First-principles data

ordered MoS<sub>0.5</sub>Se<sub>1.5</sub> in Cm, two-dimensional crystal, 3 layers thick by HSE06@PBE → calculated minimum vertical band gap 1.571 eV
Y2ScAlN4 in R-3m, O substituting for N (next to 3 Al and 3 Y), 1 in 16 by r2SCAN → energy of substitution -3.02 eV
ordered Hf<sub>0.5</sub>Zr<sub>0.5</sub>O<sub>2</sub> in P2<sub>1</sub>/m, Hf<sub>Zr</sub><sup>0</sup> defect, 24-atom supercell, elemental reference states by SevenNet-l3i5 (machine-learned potential) → formation enthalpy -0.58 eV
RbZrFeAs2 in I-4m2 by PBEsol → net magnetic moment μ 0.60 Bohr magnetons per atom
Ti2SiGe in C2/m, (100) surface, 6.5 Å film by PBEsol → specific surface energy 1.21 J m⁻²
CsCl-type RuSi in Pm-3m, (110) surface, 8.2 Å film by LDA → work function Φ 5.19 eV
ordered Ta<sub>0.5</sub>Nb<sub>0.5</sub>As<sub>0.5</sub>P<sub>0.5</sub> in Imm2 by PBE (remark: doubtful: it includes the strain energy of another functional's geometry) → formation energy -0.78 eV/atom
Ta<sub>2</sub>VSi<sub>6</sub> in C222 by PBE → lattice parameter a 4.717 Å, unit-cell parameter b 8.275 Å, c 6.531 Å, density 7.574 g/cc, mean NN distance 2.537 Å, shortest interatomic distance 2.516 Å